| Compound | Space group | Functional | Remark | Result |
|---|---|---|---|---|
| Rb3BiPu2O9 | P3m1, No. 156 | r²SCAN shifted to the HSE06 gap | - | calculated absorption edge offset above Eg 0.26 eV; photon energy at which the direct absorption coefficient reaches 10 μm⁻¹ 2.69 eV; linear absorption coefficient (direct transitions, 589 nm) 0.00 per μm; photovoltaic efficiency limit of a 0.5 μm film from direct optical transitions 11.7 % |
| Li4Y3ScS8 | R-3m, No. 166 | r²SCAN shifted to the HSE06 gap | - | calculated absorption edge offset above Eg 0.89 eV; photon energy at which the direct absorption coefficient reaches 10 μm⁻¹ 3.88 eV; linear absorption coefficient (direct transitions, 589 nm) 0.00 per μm; photovoltaic efficiency limit of a 0.5 μm film from direct optical transitions 1.3 % |
| BaTbAgS3 | C2/m, No. 12 | r²SCAN+rVV10 shifted to the HSE06 gap | 4f levels left out | calculated absorption edge offset above Eg 0.79 eV; photon energy at which the direct absorption coefficient reaches 10 μm⁻¹ 3.51 eV; linear absorption coefficient (direct transitions, 589 nm) 0.30 per μm; photovoltaic efficiency limit of a 0.5 μm film from direct optical transitions 10.6 % |
| K2UTiS6 | Cm, No. 8 | r²SCAN shifted to the HSE06 gap | - | calculated absorption edge offset above Eg 0.14 eV; photon energy at which the direct absorption coefficient reaches 10 μm⁻¹ 1.24 eV; linear absorption coefficient (direct transitions, 589 nm) 32 per μm; photovoltaic efficiency limit of a 0.5 μm film from direct optical transitions 26.3 % |
| Mo(S2O5)(SO4) | Cc | r²SCAN+U shifted to the HSE06 gap | - | calculated absorption edge offset above Eg 0.47 eV; photon energy at which the direct absorption coefficient reaches 10 μm⁻¹ 3.16 eV; linear absorption coefficient (direct transitions, 589 nm) 0.00 per μm; photovoltaic efficiency limit of a 0.5 μm film from direct optical transitions 10.3 % |
| BiCuSCl2 | Cmcm, No. 63 | r²SCAN shifted to the HSE06 gap | - | calculated absorption edge offset above Eg 0.47 eV; photon energy at which the direct absorption coefficient reaches 10 μm⁻¹ 2.63 eV; linear absorption coefficient (direct transitions, 589 nm) 1.0 per μm; photovoltaic efficiency limit of a 0.5 μm film from direct optical transitions 18.1 % |
| TcH6F12 | R-3, No. 148 | r²SCAN+rVV10 shifted to the HSE06 gap | - | calculated absorption edge offset above Eg 0.02 eV; photon energy at which the direct absorption coefficient reaches 10 μm⁻¹ 4.81 eV; linear absorption coefficient (direct transitions, 589 nm) 2.9 per μm; photovoltaic efficiency limit of a 0.5 μm film from direct optical transitions 2.6 % |
| Na4HgBi2 | R-3m, No. 166 | r²SCAN+rVV10 shifted to the HSE06 gap | - | calculated absorption edge offset above Eg 0.53 eV; photon energy at which the direct absorption coefficient reaches 10 μm⁻¹ 1.88 eV; photovoltaic efficiency limit of a 0.5 μm film from direct optical transitions 11.0 % |
| TlMgVBr6 | C2 | r²SCAN+U+rVV10 shifted to the HSE06 gap | - | calculated absorption edge offset above Eg 0.15 eV; photon energy at which the direct absorption coefficient reaches 10 μm⁻¹ 3.57 eV; linear absorption coefficient (direct transitions, 589 nm) 0.00 per μm; photovoltaic efficiency limit of a 0.5 μm film from direct optical transitions 16.4 % |
| VO2 (vanadium dioxide) | P2_1/c, No. 14 | r²SCAN+U shifted to the HSE06 gap | - | calculated absorption edge offset above Eg 0.22 eV; photon energy at which the direct absorption coefficient reaches 10 μm⁻¹ 2.31 eV; linear absorption coefficient (direct transitions, 589 nm) 0.94 per μm; photovoltaic efficiency limit of a 0.5 μm film from direct optical transitions 19.4 % |
| LiAsSe2 | Cc, No. 9 | r²SCAN shifted to the HSE06 gap | - | calculated absorption edge offset above Eg 0.09 eV; photon energy at which the direct absorption coefficient reaches 10 μm⁻¹ 1.74 eV; linear absorption coefficient (direct transitions, 589 nm) 19 per μm; photovoltaic efficiency limit of a 0.5 μm film from direct optical transitions 30.0 % |
| AgPb2US5 | Cmc2_1, No. 36 | r²SCAN+rVV10 shifted to the HSE06 gap | - | calculated absorption edge offset above Eg 0.31 eV; photon energy at which the direct absorption coefficient reaches 10 μm⁻¹ 2.44 eV; linear absorption coefficient (direct transitions, 589 nm) 2.6 per μm; photovoltaic efficiency limit of a 0.5 μm film from direct optical transitions 21.8 % |
| Li3Y2USe6 | C2/m, No. 12 | r²SCAN shifted to the HSE06 gap | - | calculated absorption edge offset above Eg 0.04 eV; photon energy at which the direct absorption coefficient reaches 10 μm⁻¹ 1.75 eV; linear absorption coefficient (direct transitions, 589 nm) 4.0 per μm; photovoltaic efficiency limit of a 0.5 μm film from direct optical transitions 29.5 % |
| AgAsSe2 | P3m1, No. 156 | r²SCAN shifted to the HSE06 gap with spin–orbit coupling | - | calculated absorption edge offset above Eg 0.10 eV; photon energy at which the direct absorption coefficient reaches 10 μm⁻¹ 1.20 eV; linear absorption coefficient (direct transitions, 589 nm) 39 per μm; photovoltaic efficiency limit of a 0.5 μm film from direct optical transitions 10.0 % |
| Ag2AuPSe4 | I-4, No. 82 | r²SCAN+rVV10 shifted to the HSE06 gap | - | calculated absorption edge offset above Eg 0.02 eV; photon energy at which the direct absorption coefficient reaches 10 μm⁻¹ 1.85 eV; linear absorption coefficient (direct transitions, 589 nm) 25 per μm; photovoltaic efficiency limit of a 0.5 μm film from direct optical transitions 26.1 % |
| Na3Np2NbN6 | P-1 | r²SCAN shifted to the HSE06 gap | - | calculated absorption edge offset above Eg 0.03 eV; photon energy at which the direct absorption coefficient reaches 10 μm⁻¹ 1.06 eV; linear absorption coefficient (direct transitions, 589 nm) 8.2 per μm; photovoltaic efficiency limit of a 0.5 μm film from direct optical transitions 30.5 % |
| KBaAs | P6_3/mmc, No. 194 | r²SCAN+rVV10 shifted to the HSE06 gap | - | calculated absorption edge offset above Eg 0.31 eV; photon energy at which the direct absorption coefficient reaches 10 μm⁻¹ 2.11 eV; linear absorption coefficient (direct transitions, 589 nm) 10 per μm; photovoltaic efficiency limit of a 0.5 μm film from direct optical transitions 23.6 % |
| Cs2Pu2HfSe6 | C2/m, No. 12 | r²SCAN+rVV10 shifted to the HSE06 gap | - | calculated absorption edge offset above Eg 0.81 eV; photon energy at which the direct absorption coefficient reaches 10 μm⁻¹ 2.64 eV; linear absorption coefficient (direct transitions, 589 nm) 0.00 per μm; photovoltaic efficiency limit of a 0.5 μm film from direct optical transitions 9.3 % |
| HgInSeI | P3m1 | r²SCAN+rVV10 shifted to the HSE06 gap | - | calculated absorption edge offset above Eg 0.11 eV; photon energy at which the direct absorption coefficient reaches 10 μm⁻¹ 2.83 eV; linear absorption coefficient (direct transitions, 589 nm) 3.4 per μm; photovoltaic efficiency limit of a 0.5 μm film from direct optical transitions 28.2 % |
| HgCd2Te2Se | Cmc2_1, No. 36 | r²SCAN+rVV10 shifted to the HSE06 gap | - | calculated absorption edge offset above Eg 0.07 eV; photon energy at which the direct absorption coefficient reaches 10 μm⁻¹ 2.46 eV; linear absorption coefficient (direct transitions, 589 nm) 7.5 per μm; photovoltaic efficiency limit of a 0.5 μm film from direct optical transitions 29.4 % |
| BiIn2Te4 | I4/m | r²SCAN+rVV10 shifted to the HSE06 gap | - | calculated absorption edge offset above Eg 0.42 eV; photon energy at which the direct absorption coefficient reaches 10 μm⁻¹ 2.17 eV; linear absorption coefficient (direct transitions, 589 nm) 7.9 per μm; photovoltaic efficiency limit of a 0.5 μm film from direct optical transitions 20.5 % |
| AgF2 (silver(II) fluoride) | Cmce, No. 64 | r²SCAN shifted to the HSE06 gap | - | calculated absorption edge offset above Eg 0.10 eV; photon energy at which the direct absorption coefficient reaches 10 μm⁻¹ 2.76 eV; linear absorption coefficient (direct transitions, 589 nm) 0.00 per μm; photovoltaic efficiency limit of a 0.5 μm film from direct optical transitions 7.8 % |
| Hg3HfO2F6 | R-3m | r²SCAN+rVV10 shifted to the HSE06 gap | - | calculated absorption edge offset above Eg 1.27 eV; photon energy at which the direct absorption coefficient reaches 10 μm⁻¹ 4.89 eV; linear absorption coefficient (direct transitions, 589 nm) 0.00 per μm; photovoltaic efficiency limit of a 0.5 μm film from direct optical transitions 1.4 % |
| CsNb6I11 | P6322 | r²SCAN+rVV10 shifted to the HSE06 gap | - | calculated absorption edge offset above Eg 0.08 eV; photon energy at which the direct absorption coefficient reaches 10 μm⁻¹ 3.17 eV; linear absorption coefficient (direct transitions, 589 nm) 2.9 per μm; photovoltaic efficiency limit of a 0.5 μm film from direct optical transitions 27.8 % |
| RbCoBr4 | I4_1/amd, No. 141 | r²SCAN+U+rVV10 shifted to the HSE06 gap | - | calculated absorption edge offset above Eg 0.01 eV; photon energy at which the direct absorption coefficient reaches 10 μm⁻¹ 2.26 eV; linear absorption coefficient (direct transitions, 589 nm) 0.00 per μm; photovoltaic efficiency limit of a 0.5 μm film from direct optical transitions 17.1 % |
| FrLi2Bi | Pmmn, No. 59 | r²SCAN+rVV10 shifted to the HSE06 gap | - | calculated absorption edge offset above Eg 0.60 eV; photon energy at which the direct absorption coefficient reaches 10 μm⁻¹ 1.91 eV; linear absorption coefficient (direct transitions, 589 nm) 12 per μm; photovoltaic efficiency limit of a 0.5 μm film from direct optical transitions 13.7 % |
| NaLi2AcAs2 | P-3m1, No. 164 | r²SCAN shifted to the HSE06 gap | - | calculated absorption edge offset above Eg 0.47 eV; photon energy at which the direct absorption coefficient reaches 10 μm⁻¹ 2.02 eV; linear absorption coefficient (direct transitions, 589 nm) 13 per μm; photovoltaic efficiency limit of a 0.5 μm film from direct optical transitions 18.5 % |
| Rb5O2F | Cmcm, No. 63 | r²SCAN+rVV10 shifted to the HSE06 gap | - | calculated absorption edge offset above Eg 0.16 eV; photon energy at which the direct absorption coefficient reaches 10 μm⁻¹ 2.30 eV; linear absorption coefficient (direct transitions, 589 nm) 8.9 per μm; photovoltaic efficiency limit of a 0.5 μm film from direct optical transitions 27.6 % |
| Bi2SbS4Br | C2/m, No. 12 | r²SCAN+rVV10 shifted to the HSE06 gap | - | calculated absorption edge offset above Eg 0.57 eV; photon energy at which the direct absorption coefficient reaches 10 μm⁻¹ 1.58 eV; linear absorption coefficient (direct transitions, 589 nm) 20 per μm; photovoltaic efficiency limit of a 0.5 μm film from direct optical transitions 12.5 % |
| PuP5 | P2_1/m, No. 11 | r²SCAN shifted to the HSE06 gap | - | calculated absorption edge offset above Eg 0.77 eV; photon energy at which the direct absorption coefficient reaches 10 μm⁻¹ 1.56 eV; linear absorption coefficient (direct transitions, 589 nm) 22 per μm; photovoltaic efficiency limit of a 0.5 μm film from direct optical transitions 8.2 % |
| CuAl3P2Se2 | P-4m2 | r²SCAN shifted to the HSE06 gap | - | calculated absorption edge offset above Eg 0.72 eV; photon energy at which the direct absorption coefficient reaches 10 μm⁻¹ 3.56 eV; linear absorption coefficient (direct transitions, 589 nm) 0.027 per μm; photovoltaic efficiency limit of a 0.5 μm film from direct optical transitions 7.5 % |
| NaSr2AlAs3 | C2/m | r²SCAN+rVV10 shifted to the HSE06 gap | - | calculated absorption edge offset above Eg 1.04 eV; photon energy at which the direct absorption coefficient reaches 10 μm⁻¹ 2.68 eV; linear absorption coefficient (direct transitions, 589 nm) 3.4 per μm; photovoltaic efficiency limit of a 0.5 μm film from direct optical transitions 9.3 % |